Computed values

Formula & Symmetry & System & Method & Result \\
\hline
Ti$_4$YSrBaKO$_{12}$ & Imm2 & - & HSE06 & calculated smallest direct gap 3.80 eV; calculated E$_{gap}$ with SO coupling 3.77 eV; ρ$_{calc}$ 4.82 g cm⁻³; signed distance to the hull of all other phases (positive above) 27 meV atom⁻¹ \\
Ru4ZnSi3 & P4/mmm & (113) surface & r²SCAN & workfunction 4.65 eV \\
HfSnO4 & Pmmm & - & r²SCAN & electronic dielectric permittivity ε$_{el}$ (r2SCAN meta-GGA) 4.25 \\
SiTe$_4$O$_4$F$_{20}$ & I$\bar{4}$ & scheme: MBD, parts: molecules & HSE06+TS (on r2SCAN+rVV10's structures) & lattice energy from HSE06 with the Tkatchenko–Scheffler dispersion correction 68.5 kJ/mol \\
GaAl3O6 & R3 & - & HSE06 with spin-orbit coupling where it matters, over all directions & m$_e$* 0.40 m0 \\
Ce$_6$CsO$_{12}$ & P$\bar{3}$m1 & - & r²SCAN & calculated band gap E$_g$ 0.00 eV \\
HgMg$_2$Se$_3$ & Cc & (13$\bar{3}$) face & r2SCAN+rVV10 & surface energy 0.52 J/m^2 \\
silver antimonate & R$\bar{3}$c & (11$\bar{2}$6) face & r²SCAN & ionisation energy 5.42 eV \\
ZnCdMg$_4$Te$_2$Se$_4$ & P2$_1$ & - & HSE06 & calculated smallest direct gap 2.19 eV; calculated E$_{gap}$ with SO coupling 2.09 eV \\
Al$_2$Zn$_2$Te$_5$ & C2 & - & r2SCAN+rVV10 & enthalpy of formation -0.53 eV per atom \\
U$_2$Sr$_3$N$_6$ & C2/m & - & DD-r2SCANH with spin-orbit coupling & DD-r²SCANH direct–fundamental gap difference E$_g$,dir − E$_g$ 0.01 eV \\
Sc3RhS6 & F222 & - & G0W0 from r2SCAN & calculated difference between the direct and fundamental G0W0 band gaps without excitonic effects 0.25 eV \\